Computed values

formula & functional & shortest La-C bond length to the leaving ligand in the reactant [Å] & longest lanthanum-carbon distance to the departing ligand in the reactant [Å] & Wiberg-Mayer bond order to the leaving group (total) & Bader fragment charge of the leaving ligand before dissociation [e] & bond snapping energy (electronic, unrelaxed fragments) [kJ/mol] \\
\hline
gas-phase reaction La(allyl)3 → La(allyl)2 + allyl & PBE0-D3(BJ) & 2.650 & 2.761 & 1.03 & -0.61 & 326 \\